DFT results

With r2SCAN, we obtain for a Ga atom occupying a Si lattice site (next to 4 Pt, 3 Si and 3 Ti) in titanium platinum silicide (TiPtSi2) (Pmn21, #31) (1 in 16) a unit-cell edge length a of 3.979 Å, a b lattice parameter of 5.673 Å, a c-axis length of 5.110 Å, a ⟨d⟩ from the doped site to its 10 NNs of 2.663 Å and a volume change per atom of 0.405 %. Calculations on the (0 1 0) Bi3AsSe3 surface (P21/m, #11) (10.5 Å film) with optB86b-vdW yield an electron affinity (EA) of 4.6 eV. Calculations on a Li atom occupying a Ga lattice site (11-fold site) in TiIrGa5 intermetallic (P4/mmm, #123) (1 in 20) with HSE06 (remark: doubtful: the cells may differ in a second way, such as a distortion that only some of them made, so their differences needn't come from the stated change) yield an average DOS within approximately ±0.4 eV of the Fermi level of 0.250 states/eV per atom. With r2SCAN+rVV10, we obtain for Fe4Co5 intermetallic (I4/mmm, #139) an average DOS within approximately ±0.4 eV of the Fermi level of 0.563 states/eV per atom, a spin polarisation in the vicinity of the Fermi level of -53.34 % and a highest spin magnetic moment among all atomic sites of 2.986 Bohr magnetons.